{"formula": "α-As2Te3", "sg": "No. 12", "case": "+2% uniaxial strain along [001]", "xc": "r2SCAN+D3(BJ)", "average electron effective mass [m0]": 0.12, "measured": "unstrained As2Te3 (C2/m): electron mass 0.36 m_e (300 K)"}
{"formula": "BeHg2MgTe4", "sg": "No. 156", "xc": "AM05", "remark": "doubtful: the gap is so narrow that the bands may be inverted", "average electron effective mass [m0]": 0.04}
{"formula": "Pb5S3Te3Zn", "sg": "No. 156", "xc": "r2SCAN meta-GGA", "average electron effective mass [m0]": 0.25}
{"formula": "Ca2GeS3", "sg": "C2/c", "xc": "rSCAN", "remark": "doubtful", "average electron effective mass [m0]": 0.62}
{"formula": "Rb4O8ICl3", "sg": "Imm2", "case": "+1% uniaxial strain along [010]", "xc": "r2SCAN meta-GGA", "average electron effective mass [m0]": 0.88}
{"formula": "O4Pb3", "sg": "No. 55", "case": "+0.5% uniaxial strain along [100]", "xc": "r2SCAN+rVV10", "average electron effective mass [m0]": 0.53}
{"formula": "HgO4W", "sg": "No. 88", "xc": "HSE06 hybrid DFT", "average electron effective mass [m0]": 0.58}
{"formula": "Al2Te3", "sg": "No. 44", "xc": "r2SCAN meta-GGA", "remark": "doubtful", "average electron effective mass [m0]": 0.40}